[rVV10] HfPt2Se6 (R-3): harmonic average of the effective mass of holes over crystal directions = 0.498 mₑ, arithmetic mean of the Voigt and Reuss shear moduli = 18.01 GPa, Young's modulus (Voigt–Reuss–Hill average) = 46.55 GPa, elastic stiffness c11 = 98.63 GPa, elastic stiffness c12 = 35.13 GPa
[HISS] Zn3MoN4 (I-42m, no. 121) (remark: doubtful): harmonic average of the effective mass of holes over crystal directions = 0.800 mₑ
[r2SCAN meta-GGA] Sc3GaAlN5 (I4mm, no. 107): harmonic average of the effective mass of holes over crystal directions = 0.348 mₑ
[r2SCAN+D3(BJ)-ATM] Mo3S5Se (P3m1, no. 156): harmonic average of the effective mass of holes over crystal directions = 0.910 mₑ